{"compound": "tetragonal perovskite lead titanate", "system": "Al interstitial (Alᵢ)", "method": "DFT (r2SCAN)", "remark": "a lower state may be missing", "unpaired electrons (charge +3)": 0.0, "unpaired electrons (charge +2)": 1}
{"compound": "tetragonal zirconia", "system": "Be incorporated on the Zr sublattice (Be_Zr)", "method": "DFT (r2SCAN)", "remark": "the spin is unsure", "unpaired electrons (charge +4)": 2, "unpaired electrons (charge +3)": 1, "unpaired electrons (charge +2)": 0.0, "unpaired electrons (charge -2)": 0.0}
{"compound": "h-boron nitride", "system": "Ta interstitial (Taᵢ)", "method": "r2SCAN+rVV10", "remark": "the spin is unsure; a lower state may be missing", "unpaired electrons (charge +2)": 3, "unpaired electrons (charge +1)": 2, "unpaired electrons (charge 0)": 1, "unpaired electrons (charge -1)": 0.0, "local moment on the Ta atom (charge +2, in its PAW sphere) [μB]": 1.78, "local moment on the Ta atom (charge +1, in its PAW sphere) [μB]": 1.17}
{"compound": "4H-silicon carbide", "system": "Mo incorporated on the Si sublattice (Mo_Si), Wyckoff 2a site, 4-fold coordinated by C, mean neighbour distance 1.88 Å", "method": "DFT (r2SCAN)", "remark": "the spin is unsure", "unpaired electrons (charge +2)": 0.0, "unpaired electrons (charge +1)": 1, "unpaired electrons (charge 0)": 2, "local moment on the Mo atom (charge +1, in its PAW sphere) [μB]": 0.81, "local moment on the Mo atom (charge 0, in its PAW sphere) [μB]": 1.60}
{"compound": "B-Nb2O5", "space_group": "C2/c", "system": "Al on Nb's site", "method": "DFT (r2SCAN)", "unpaired electrons (charge 0)": 0.0, "unpaired electrons (charge -1)": 1, "unpaired electrons (charge -2)": 0.0, "local moment on the Al atom (charge -1, in its PAW sphere) [μB]": -0.01}
{"compound": "alpha-tellurium dioxide", "space_group": "P4₁2₁2", "system": "P incorporated on the O sublattice (P_O)", "method": "DFT (r2SCAN)", "unpaired electrons (charge +5)": 0.0, "unpaired electrons (charge +4)": 1, "unpaired electrons (charge +2)": 1, "unpaired electrons (charge +1)": 0.0, "unpaired electrons (charge -1)": 0.0}
{"compound": "zincblende zinc selenide", "system": "C incorporated on the Zn sublattice (C_Zn)", "method": "DFT (r2SCAN)", "unpaired electrons (charge +2)": 0.0, "unpaired electrons (charge +1)": 1, "unpaired electrons (charge 0)": 0.0, "unpaired electrons (charge -1)": 1, "unpaired electrons (charge -2)": 0.0, "unpaired electrons (charge -3)": 1}
{"compound": "GeSi3", "space_group": "P-4m2", "system": "vanadium (V, which isn't a vacancy) on Si's site, an ordered alloy, on the 2g site with 2 Si + 2 Ge neighbours at a mean 2.38 Å", "method": "DFT (r2SCAN)", "unpaired electrons (charge 0)": 1, "unpaired electrons (charge -1)": 2, "local moment on the V atom (charge 0, in its PAW sphere) [μB]": 1.25, "local moment on the V atom (charge -1, in its PAW sphere) [μB]": 1.91}
{"compound": "B-tantalum pentoxide", "system": "Sn incorporated on the Ta sublattice (Sn_Ta)", "method": "DFT (r2SCAN)", "unpaired electrons (charge 0)": 1, "unpaired electrons (charge -1)": 0.0, "local moment on the Sn atom (charge 0, in its PAW sphere) [μB]": -0.01}
{"compound": "indium gallium zinc oxide", "space_group": "R3m", "system": "Ta interstitial (Taᵢ)", "method": "DFT (r2SCAN)", "remark": "the spin is unsure; a lower state may be missing; the guest may have taken a host atom's site", "unpaired electrons (charge +5)": 0.0}
{"compound": "ordered Sc₀.₁₂₅Al₀.₈₇₅N", "space_group": "Cm", "system": "Mg interstitial (Mgᵢ), alloy with an ordered atomic arrangement", "method": "DFT (r2SCAN)", "remark": "a lower state may be missing", "unpaired electrons (charge +2)": 0.0, "unpaired electrons (charge +1)": 1}
{"compound": "alpha-alumina", "space_group": "R3̄c", "system": "Mo incorporated on the Al sublattice (Mo_Al)", "method": "DFT (r2SCAN)", "remark": "the spin is unsure", "unpaired electrons (charge -3)": 0.0, "local moment on the Mo atom (charge +2, in its PAW sphere) [μB]": 0.84, "local moment on the Mo atom (charge +1, in its PAW sphere) [μB]": 1.68, "local moment on the Mo atom (charge 0, in its PAW sphere) [μB]": 2.53, "local moment on the Mo atom (charge -1, in its PAW sphere) [μB]": 1.72, "local moment on the Mo atom (charge -2, in its PAW sphere) [μB]": 0.88}